Simulation summary

| formula | symmetry | system | functional | remark | result |
|---|---|---|---|---|---|
| hydroxylated (0001) surface of hexagonal La2O3 with 10.0 OH groups per nm² | - | surface O atom (bonded to 2 La, and to Zr of the adsorbate; 0.1 Å below the adsorbate-free surface's top heavy atom; one of 2 alike) beside the adsorbed product of the step O-H* + O-Zr(NMe2)3* → (O)2Zr(NMe2)2* + HNMe2 (earlier: Zr(NMe2)4 binds at O-H and loses NMe2 as HNMe2), adsorbed at a surface density of 0.83 × 10¹⁴ per cm² | HSE06 ΔSCF on r2SCAN+rVV10 geometries | its lab check passed, but had no case like this; one of several forms of this termination; the surface is metastable, as it has a lower form; the substrate's O line converged slowly; the product may have lower forms; a little less sure, as it converged slowly | oxygen 1s core-electron binding energy shift (ΔCEBE) from the same level in the substrate 0.40 eV |
| amorphous Al2O3 on β-Ga2O3(-201) | - | O atom (bonded to 1 H at 0.97 Å and 3 Ga at 2.04 to 2.17 Å; bonded to the added H; 0.7 Å into the β-Ga2O3 from the interface) at interstitial H (charge +1; 0.1 Å into the amorphous Al2O3 from the interface) in a stack | HSE06 ΔSCF | atoms' shifts narrowly missed their lab check; one small model of the interface; the glass has partly ordered | ΔE_B(O 1s) relative to the same atom in the defect-free system 2.65 eV |
| amorphous In-Ga-Zn oxide (In:Ga:Zn = 4:2:3) | - | O atom (neighbours In at 2.05 Å (which has 5 O), In at 2.06 Å (5 O), In at 2.14 Å (5 O); 2.54 Å from the defect) at an O vacancy with one H 3.5 Å away (charge -1; as H on metal; the missing O was bonded to 3 In and 1 Zn; the metals nearest to the vacant site are In at 1.9 Å, In at 2.2 Å, In at 2.2 Å, In at 2.4 Å and Zn at 2.9 Å) | r2SCAN ΔSCF | not checked against measurements; a learned potential made the glass; it may ionize in a larger cell; metals trap two of the electrons, and in HSE06 such forms are almost never as stable as charge +1; without the cell's charged background, about 0.2 eV higher per unit of positive charge | O 1s BE shift vs. mean O BE of the defect-free film -1.69 eV |
| amorphous In-Zn mixed oxide with a molar In-to-Zn ratio of 5:1 | - | O atom (neighbours In at 2.15 Å (which has 6 O), In at 2.16 Å (5 O), In at 2.18 Å (6 O), In at 2.31 Å (5 O); 2.44 Å from the defect) at an O vacancy holding one H (charge +1; as H on metal; the missing O was bonded to 4 In; nearest metals In at 2.1 Å, In at 2.2 Å, In at 2.2 Å, In at 2.4 Å and In at 3.8 Å) | LAK ΔSCF on r2SCAN geometries | not checked against measurements; a learned potential made the glass; includes a lasting rearrangement of the glass; without the cell's charged background, about 0.2 eV higher per unit of positive charge | O 1s BE shift vs. mean O BE of the defect-free film 0.41 eV |
| a-Al2O3 on a-InGa3Zn2O8 | - | O atom (bonded to 1 H at 0.99 Å, 1 Al at 1.83 Å and 1 Ga at 1.96 Å; bonded to the added H; at the interface) at an O vacancy with added 2 H (charge +4; 0.7 Å into the amorphous InGa3Zn2O8 from the interface) in a stack | r2SCAN ΔSCF on HSE06 geometries | atoms' shifts narrowly missed their lab check; one small model of the interface; includes a wider rearrangement of the stack; the passivant doesn't stay bonded at the defect | core-level O 1s binding-energy shift (relative to the mean line inside the atom's own layer without the defect) 2.66 eV |
| α-aluminum oxide | - | Y–Ca defect pair (Y(Al)–Ca(Al)), charge -1, atom: O with 2 Al at 1.79 to 1.90 Å, 1 Y at 2.04 Å and 1 Ca at 2.23 Å, 2.0 Å from the defect | HSE06 ΔSCF on r2SCAN geometries | such values missed their lab check | O 1s binding energy shift with respect to the pristine bulk -1.43 eV |
| zircon-type hafnium silicate | - | vacancy–F defect pair (V(Si)–F(O)), charge -3, atom: O with 2 Hf at 1.92 to 1.97 Å, 1.8 Å from the defect | HSE06 ΔSCF on r2SCAN geometries | such values missed their lab check | O 1s binding energy shift with respect to the pristine bulk -3.22 eV |
| amorphous InGaZnO4 | - | O atom (neighbours Ga at 1.84 Å (which has 4 O), Zn at 1.91 Å (4 O), Zn at 1.91 Å (4 O); 3.47 Å from the defect) at an O vacancy with one H 4.1 Å away (charge -1; as H on metal; the missing O was bonded to 2 Ga and 1 Zn; the metals nearest to the vacant site are In at 2.0 Å, In at 2.1 Å, In at 2.4 Å, Ga at 2.8 Å and Ga at 3.5 Å) | HSE06 ΔSCF on r2SCAN geometries | not checked against measurements; a learned potential made the glass; it may ionize in a larger cell; metals trap two of the electrons, and in HSE06 such forms are almost never as stable as charge +1; without the cell's charged background, about 0.2 eV higher per unit of positive charge | O 1s BE shift vs. mean O BE of the defect-free film -0.53 eV |
| cubic Y2O3 | Ia-3 | Hf on Y's site next to Si on Y's site, charge -2, on the Y site with 6 O at 2.25 to 2.33 Å and the Y site with 6 O at 2.28 Å, atom: O with 1 Hf at 1.95 Å and 2 Y at 2.19 to 2.34 Å, 2.0 Å from the defect | HSE06 ΔSCF on r2SCAN geometries | such values missed their lab check | O 1s binding energy shift with respect to the pristine bulk -1.20 eV |
| uncovered (0001) face of cobalt | - | O atom (bonded to H and S) of intact adsorbed MeSO3H, adsorbed at a surface density of 1.19 × 10¹⁴ per cm² | RPBE ΔSCF on r2SCAN+rVV10 geometries | not checked against measurements; at best metastable, as a reacted form is lower | core-level O 1s binding-energy shift (relative to O bonded to H and S in gaseous MeSO3H, after adding the adsorbate-free surface's work function) -2.24 eV |
| SiO2 on 4H-SiC(11-20) | - | O atom (bonded to 2 Si at 1.62 to 1.63 Å with an angle of 139°; 3.2 Å from the defect's centre; 3.5 Å into the amorphous SiO2 from the other interface) at interstitial C (charge -1; spin moment 1 μB; 4.5 Å into the amorphous SiO2 from the interface) in a stack | PBEsol ΔSCF on HSE06 geometries | atoms' shifts narrowly missed their lab check; one small model of the interface; the mean of any spin-split line | ΔE_B(O 1s) relative to the same atom in the defect-free system -0.31 eV |
| amorphous SiO2/monolayer MoS2 stack | - | O atom (bonded to 3 Si at 1.76 to 1.80 Å; 4.4 Å from the defect's centre; 5.5 Å into the amorphous SiO2 from the interface) at an O vacancy (charge +2; 1.8 Å into the amorphous SiO2 from the interface) in a stack | PBEsol ΔSCF on HSE06+D3(BJ) geometries | atoms' shifts narrowly missed their lab check; one small model of the interface; includes a wider rearrangement of the stack | ΔE_B(O 1s) relative to the same atom in the defect-free system 3.15 eV; O 1s chemical shift due to initial-state effects, relative to the same atom in the defect-free system 3.65 eV; final-state contribution to the O 1s core-level shift relative to the same atom without the defect -0.50 eV |
| monoclinic zirconium dioxide | P21/c, No. 14 | Mg–Mg defect pair (Mg(Zr)–Mg(Zr)), charge -2, atom: O with 1 O at 1.49 Å, 1 Mg at 2.04 Å and 1 Zr at 2.23 Å, 2.0 Å from the defect | r2SCAN ΔSCF | such values missed their lab check | oxygen 1s core-electron binding energy minus its value at the same site in the defect-free lattice 1.87 eV; O 1s core-level binding energy shift relative to the average over O sites in the perfect crystal 1.64 eV; initial-state component of the oxygen 1s XPS chemical shift, referenced to the same crystallographic site in the defect-free host 1.55 eV; final-state term of the O 1s CLS (referenced to the equivalent site in the defect-free bulk) 0.32 eV |
| hydroxylated m-HfO2(-111) with 2.3 terminal OH, 2.3 bridging OH and 2.3 H2O per nm² | - | O atom (bonded to H and C; accepting an H bond from O, donating an H bond to O) of intact adsorbed hexafluoroacetylacetone (enol), adsorbed at a surface density of 0.76 × 10¹⁴ per cm² | HSE06 ΔSCF on r2SCAN+rVV10 geometries | not checked against measurements; at best metastable, as a reacted form is lower; a bond of the surface opens | O 1s BE shift vs. O bound to H and C in Hhfac vapor -2.80 eV |
| amorphous indium gallium zinc oxide with an atomic ratio of In:Ga:Zn = 10:1:1 | - | O atom (neighbours In at 2.12 Å (which has 5 O), Ga at 2.12 Å (5 O), In at 2.24 Å (5 O), In at 2.29 Å (6 O); 2.77 Å from the defect) at interstitial H (charge -1; as H on metal; nearest metals In at 1.8 Å, In at 2.6 Å, In at 2.9 Å, In at 3.0 Å and In at 3.1 Å) | HSE06 ΔSCF on r2SCAN geometries | not checked against measurements; a learned potential made the glass; the structure isn't a minimum in HSE06; usually not the lowest form at this charge; without the cell's charged background, about 0.2 eV higher per unit of positive charge | O 1s BE shift vs. mean O BE of the defect-free film 0.25 eV |
| a-HfO2 on a-In3GaZn2O8 | - | O atom (bonded to 2 Zn at 1.97 to 2.04 Å, 1 Hf at 2.09 Å and 1 In at 2.17 Å; 2.1 Å from the defect's centre; 1.2 Å into the amorphous In3GaZn2O8 from the interface) at an O vacancy with added NH (charge +6; 0.7 Å into the amorphous In3GaZn2O8 from the interface) in a stack | PBEsol ΔSCF on HSE06 geometries | atoms' shifts narrowly missed their lab check; one small model of the interface; includes a wider rearrangement of the stack; atoms move off their sites; the passivant doesn't stay bonded at the defect; a lower structure may be missing | ΔE_B(O 1s) relative to the same atom in the defect-free system 0.74 eV; O 1s chemical shift due to initial-state effects, relative to the same atom in the defect-free system 0.71 eV; final-state contribution to the O 1s core-level shift relative to the same atom without the defect 0.03 eV |
| Al2O3-covered, cation-terminated In0.5Ga0.5As(001) | - | O atom (bonded to 1 Si at 1.64 Å and 1 Al at 1.91 Å with an angle of 123°; bonded to the added Si; 0.4 Å into the amorphous Al2O3 from the interface) at a Ga dangling bond (backed by two As and one O) with Si in place of the Ga (charge +1; spin moment 1 μB; 0.5 Å into the In0.5Ga0.5As from the interface) in a stack | r2SCAN ΔSCF on HSE06 geometries | atoms' shifts narrowly missed their lab check; one small model of the interface; the alloy is an ordered stand-in; the mean of any spin-split line; the defect has rebonded away from its first site | ΔE_B(O 1s) relative to the same atom in the defect-free system 0.98 eV |
| a-SiO2 on a-InGaZnO4 | - | O atom (bonded to 1 H at 0.97 Å and 2 In at 2.09 to 2.13 Å; bonded to the added H; 0.9 Å into the amorphous InGaZnO4 from the interface) at a Ga vacancy with added 2 H (charge +1; 2.1 Å into the amorphous InGaZnO4 from the interface) in a stack | PBEsol ΔSCF on HSE06 geometries | atoms' shifts narrowly missed their lab check; one small model of the interface; includes a wider rearrangement of the stack; an unsure alignment; atoms move off their sites | O 1s core-level shift with respect to the mean binding energy in the interior of a-InGaZnO4 without the defect 1.23 eV; O 1s initial-state shift with respect to the average binding energy in the interior of the amorphous InGaZnO4 without the defect 0.36 eV; final-state shift ΔE_FS(O 1s) vs. the mean line inside a-InGaZnO4 without the defect 0.87 eV |
| amorphous HfO2/monolayer WSe2 stack | - | O atom (bonded to 1 H at 0.96 Å and 2 Hf at 2.13 Å; bonded to the added H; 1.6 Å into the amorphous HfO2 from the interface) at an O vacancy with added H (charge +3; 0.9 Å into the amorphous HfO2 from the interface) in a stack | r2SCAN ΔSCF on HSE06+D3(BJ) geometries | atoms' shifts narrowly missed their lab check; one small model of the interface; includes a wider rearrangement of the stack; an unsure alignment; atoms move off their sites; the passivant doesn't stay bonded at the defect | ΔE_B(O 1s) relative to the same atom in the defect-free system 2.85 eV |
| amorphous Ga-Zn oxide (Ga:Zn = 1:1) | - | O atom (of a hydroxyl; neighbours Ga at 1.87 Å (which has 4 O), Zn at 2.10 Å (4 O); H at 0.961 Å; 0.96 Å from the defect) at interstitial H (charge -1; as a hydroxyl; nearest metals Ga at 2.4 Å, Ga at 2.6 Å, Zn at 2.7 Å, Ga at 2.8 Å and Ga at 2.8 Å) | r2SCAN ΔSCF | a learned potential made the glass; metals trap two of the electrons; without the cell's charged background, about 0.2 eV higher per unit of positive charge | O 1s BE shift vs. mean O BE of the defect-free film 1.40 eV |
| α-cristobalite SiO2(101) with 4.9 Q³ silanols/nm² | - | O atom (in C5H15N2O3Sn; bonded to O and Sn) of the adsorbed product of the step O-SnMe(NMe2)2* + O3 → O-Sn(NMe2)2(OOOMe)* (earlier: SnMe(NMe2)3 binds at O-H and loses NMe2 as HNMe2), adsorbed at a surface density of 0.61 × 10¹⁴ per cm² | r2SCAN ΔSCF on r2SCAN+rVV10 geometries | not checked against measurements; the product may have lower forms; less sure, as electrons probably drifted into a level that the hole pulls down | ΔBE(O 1s) vs. O bonded to O in O3(g) -3.51 eV; screening contribution to the O 1s binding energy shift vs. O bonded to O in gaseous O3 -2.24 eV |
| amorphous In-Ga-Zn oxide (In:Ga:Zn = 1:1:2) | - | O atom (of those within 4 Å) whose 1s level changes most at interstitial H (charge -1) | LAK ΔSCF on r2SCAN geometries | not checked against measurements; a learned potential made the glass; without the cell's charged background, about 0.2 eV higher per unit of positive charge; some sites include a lasting rearrangement of the glass; most sites probably have a lower form | mean O 1s binding energy of 33 sites minus that of all O atoms in the defect-free film -0.29 eV; O 1s core-level binding energy shift relative to the O average in the defect-free film (minimum over 33 sites) -1.04 eV; O 1s core-level shift (CLS) from the mean O 1s BE of the defect-free film, maximum across 33 sites 0.45 eV; O 1s XPS binding energy shift from the oxygen average of the defect-free film, mean of the 4 sites coordinated to 2 In and 1 Ga -0.51 eV; avg. ΔBE(O 1s) (3 sites bonded to 2 In + 1 Ga + 1 Zn, vs. mean O BE of the defect-free film) -0.36 eV |
| a-HfO2 on a-InGa3Zn2O8 | - | O atom (bonded to 3 Hf at 2.10 to 2.12 Å; 1.7 Å into the amorphous HfO2 from the interface) in a stack | r2SCAN ΔSCF on HSE06 geometries | atoms' shifts narrowly missed their lab check; one small model of the interface | O 1s binding energy shift relative to the average inside the amorphous HfO2 0.37 eV |
| amorphous In-Zn mixed oxide with a molar In-to-Zn ratio of 1:1 | - | O atom (neighbours In at 2.06 Å (which has 5 O), In at 2.08 Å (5 O), In at 2.36 Å (6 O), In at 2.51 Å (6 O)), defect-free, melt-quenched sample 5 | r2SCAN ΔSCF | not checked against measurements; a learned potential made the glass | O 1s BE shift vs. mean O BE of the defect-free film -0.17 eV |
| o-Hf0.5Zr0.5O2(100) on a-Al2O3 | - | O atom (bonded to 1 Al at 1.76 Å, 1 Hf at 2.09 Å and 1 Zr at 2.12 Å; 5.1 Å from the defect's centre; 0.1 Å into the orthorhombic Hf0.5Zr0.5O2 from the interface) at interstitial O (charge 0; 4.1 Å into the amorphous Al2O3 from the interface) in a stack | PBEsol ΔSCF on HSE06 geometries | atoms' shifts narrowly missed their lab check; one small model of the interface; the alloy is an ordered stand-in; a lower structure may be missing | ΔE_B(O 1s) relative to the mean defect-free o-Hf0.5Zr0.5O2 line 0.05 eV; ground-state part of the O 1s core-level binding-energy shift vs. the average line in pristine orthorhombic Hf0.5Zr0.5O2 -0.39 eV; O 1s final-state shift relative to the mean line of the defect-free orthorhombic Hf0.5Zr0.5O2 interior 0.44 eV |
| amorphous In-Zn mixed oxide with a molar In-to-Zn ratio of 1:2 | - | O atom (neighbours In at 2.19 Å (which has 6 O), In at 2.19 Å (6 O), In at 2.26 Å (6 O), In at 2.39 Å (6 O); 2.49 Å from the defect) at interstitial H (charge -1; as H on metal; nearest metals Zn at 1.6 Å, In at 1.9 Å, Zn at 2.1 Å, Zn at 2.6 Å and Zn at 3.2 Å) | LAK ΔSCF on r2SCAN geometries | not checked against measurements; a learned potential made the glass; usually not the lowest form at this charge; without the cell's charged background, about 0.2 eV higher per unit of positive charge | O 1s BE shift vs. mean O BE of the defect-free film -0.85 eV |
| a-Al2O3 on a-In3GaZn2O8 | - | O atom (bonded to 3 Al at 1.74 to 1.84 Å; 2.9 Å from the defect's centre; 1.6 Å into the amorphous Al2O3 from the interface) at an O vacancy with added 2 F (charge 0; 0.7 Å into the amorphous In3GaZn2O8 from the interface) in a stack | HSE06 ΔSCF | atoms' shifts narrowly missed their lab check; one small model of the interface | O 1s core-level shift with respect to the mean binding energy in the interior of a-Al2O3 without the defect 0.10 eV |
| amorphous In-Ga-Zn oxide (In:Ga:Zn = 2:1:3) | - | O atom (neighbours Ga at 1.93 Å (which has 4 O), In at 2.08 Å (5 O), In at 2.23 Å (6 O); 1.95 Å from the defect) at an O vacancy (charge +2; the missing O was bonded to 3 In and 1 Zn; nearest metals In at 2.1 Å, In at 2.4 Å, In at 2.7 Å, Zn at 2.8 Å and Zn at 3.4 Å) | HSE06 ΔSCF on r2SCAN geometries | not checked against measurements; a learned potential made the glass; includes a lasting rearrangement of the glass; without the cell's charged background, about 0.2 eV higher per unit of positive charge | O 1s BE shift vs. mean O BE of the defect-free film 0.36 eV |
| Si3N4 with an overlayer of SiO2 | - | O atom (bonded to 2 Si at 1.61 to 1.67 Å with an angle of 126°; 2.4 Å from the defect's centre; 0.8 Å into the amorphous Si3N4 from the interface) at a Si dangling bond (backed by two N and one O) with added Br (charge 0; 0.2 Å into the amorphous SiO2 from the interface) in a stack | PBEsol ΔSCF on HSE06 geometries | atoms' shifts narrowly missed their lab check; one small model of the interface | ΔE_B(O 1s) relative to the same atom in the defect-free system 0.27 eV; O 1s chemical shift due to initial-state effects, relative to the same atom in the defect-free system 0.33 eV; final-state contribution to the O 1s core-level shift relative to the same atom without the defect -0.06 eV |
| (001) silicon with a nitrided SiO2 dielectric | - | O atom (bonded to 2 Si at 1.59 to 1.71 Å with an angle of 144°; 3.0 Å from the defect's centre; 1.6 Å into the amorphous SiO2 from the interface) at a regular Si-Si bond with added N (charge -1; 1.0 Å into the Si from the interface) in a stack | PBEsol ΔSCF on HSE06 geometries | atoms' shifts narrowly missed their lab check; one small model of the interface | O 1s core-level shift with respect to the mean binding energy in the interior of a-SiO2 without the defect -1.72 eV; O 1s initial-state shift with respect to the average binding energy in the interior of the amorphous SiO2 without the defect -1.09 eV; final-state shift ΔE_FS(O 1s) vs. the mean line inside a-SiO2 without the defect -0.63 eV |
| amorphous Al2O3 sandwiched between Mo(110) electrodes with 6.2 additional O atoms/nm² | - | O atom (bonded to 1 Al at 1.76 Å and 2 Mo at 2.06 to 2.10 Å; 3.6 Å from the defect's centre; 1.9 Å into the amorphous Al2O3 from the electrode's outer plane) at interstitial C (in the electrode's outer plane) in a stack | LAK ΔSCF on r2SCAN geometries | atoms' shifts narrowly missed their lab check; one small model of the interface; the stack has a lower, rebuilt form; includes a wider rearrangement of the stack; the shift's zero is unsure by a few tenths of an eV | ΔE_B(O 1s) relative to the mean E_B 3 to 5.5 Å from the metal in amorphous Al2O3 without the defect -1.87 eV |
| amorphous Al2O3/monolayer WSe2 stack | - | O atom (bonded to 2 H at 1.00 to 1.01 Å and 1 Al at 1.99 Å; 2.3 Å from the defect's centre; 1.0 Å into the amorphous Al2O3 from the interface) at an O dangling bond (backed by one Al) (charge -1; 1.4 Å into the amorphous Al2O3 from the interface) in a stack | HSE06 ΔSCF on HSE06+D3(BJ) geometries | atoms' shifts narrowly missed their lab check; one small model of the interface; includes a wider rearrangement of the stack; a bond of the stack has broken | ΔE_B(O 1s) relative to the same atom in the defect-free system 0.86 eV |